Fe$_{2}$Si$_{3}$ (space group P$\bar{3}$m1) by r²SCAN -> density of states at the Fermi energy 0.62 per eV per atom
Li$_{3}$CuAt$_{4}$ (space group I$\bar{4}$2m) by r²SCAN+rVV10 shifted to the HSE06 gap -> RI (long-wavelength limit) 2.01, high-frequency dielectric constant ε$_{∞}$ 4.05, real part of the complex refractive index at 589 nm 2.09, Δn(λ → ∞) 0.001, optical birefringence at 589 nm 0.002, Abbe number 17